DFT results

Within r²SCAN, Sr<sub>3</sub>Zr<sub>2</sub>O<sub>7</sub> [I4/mmm] is found to have an energy spacing of the two uppermost valence bands of 0.00 eV. C<sub>6</sub>H<sub>10</sub>NNaO<sub>9</sub>S [P-1] was studied in r²SCAN+rVV10, where its energy spacing of the two uppermost valence bands equals 0.02 eV. C<sub>7</sub>H<sub>11</sub>LaN<sub>10</sub>O<sub>6</sub> [I2<sub>1</sub>2<sub>1</sub>2<sub>1</sub>] was studied in r²SCAN+rVV10, where its energy spacing of the two uppermost valence bands equals 0.04 eV. Within r²SCAN, NaLiZn<sub>2</sub>H<sub>6</sub> [C2/c] is found to have an energy spacing of the two uppermost valence bands of 0.00 eV.